Formula; Functional; Remark; Bond dissociation energy at 0 K [eV]
the gas-phase dissociation TiF4(OH2) → TiF3(OH2) + F; r2SCAN-D4//ωB97X-D3(BJ); not checked against measurements; 5.90
gas-phase dissociation TeMe(NCO) → TeMe + NCO; CCSD(T)//ωB97X-D3(BJ); not checked against measurements; 2.58